DFT results

formula & symmetry & system & method & result \\
\hline
Ni$_{6}$PtMn$_{5}$ & Pmmm & neutral nickel vacancy (next to 8 Mn and 4 Ni), calculated in a cell of 24 atoms & BEEF-vdW & density of states within about 0.4 eV of the Fermi energy 0.937 states/eV per atom; spin polarization near the Fermi level 17.32 %; total magnetization of the cell 42 Bohr magnetons; largest atomic spin magnetic moment 3.520 Bohr magnetons \\
MgNi2Si2 & - & (100) film, about 11 Å thick (on the ordered crystal's own axes), with Sc for the outermost Mg & DFT-PBEsol & density of states within about 0.2 eV of the Fermi energy 0.546 states/eV per atom \\
Ga$_{3}$VNb$_{4}$ & I4/mcm & (101) surface plane, 6.7 Å thin film & DFT-r2SCAN & density of states within about 0.2 eV of the Fermi energy 0.763 states/eV per atom \\
Ca$_{3}$As$_{2}$P & P$\bar{6}$2m & neutral calcium vacancy (site 2 of 2), 36-atom supercell, elemental reference states & DFT-r2SCAN & energy of formation 4.3 eV \\